Simulation summary

r²SCAN on HSE06 geometries run on wurtzite GaN (No. 186), Fe substituting for Ga adjacent to Ge substituting for Ga, charge 0, spin 2, about C1 symmetry, nucleus: Ga with 4 N at 1.91 to 1.96 Å, 3.19 Å from the atom with the most spin finished: ⁶⁹Ga quadrupole coupling constant = -9.81 MHz, atomic spin population (Voronoi partitioning) = 0.006 electrons
HSE06 run on β-Ga2O3 (No. 12), Cl substituting for O adjacent to Zn substituting for Ga, charge +1, spin 1/2, on the Ga site with 4 O at a mean 1.84 Å and the O site with 3 Ga at a mean 1.91 Å, about C1 symmetry, nucleus: Ga with 4 O at 1.82 to 1.90 Å, 1.9 Å from the atom with the most spin finished: ⁶⁹Ga quadrupole coupling constant = 29.3 MHz, η_EFG = 0.80, atomic spin population (Voronoi partitioning) = -0.004 electrons, s-orbital spin population in the atom's PAW sphere = -0.003 electrons, p-orbital spin population in the atom's PAW sphere = -0.007 electrons, d-orbital spin population in the atom's PAW sphere = 0.003 electrons